1. Au2YMg in No. 225, In_Au center, 1-in-16 replacement: r2SCAN DOS within ~0.4 eV of EF 0.486 states/eV per atom
2. AlGa7N6P2 in No. 8, neutral Al_Ga center (site 6 of 7), cell size N_atoms = 32: PBEsol DOS within ~0.4 eV of EF 0.034 states/eV per atom
3. Sn2GeSi9 in No. 1, In_Sn center (next to 2 Ge and 2 Si), 1-in-4 replacement: r2SCAN (remark: doubtful) ΔE_sub 0.33 eV
4. NaKRbSb in No. 216: MS2 (remark: doubtful: it includes the strain energy of another functional's geometry) formation energy -0.40 eV per atom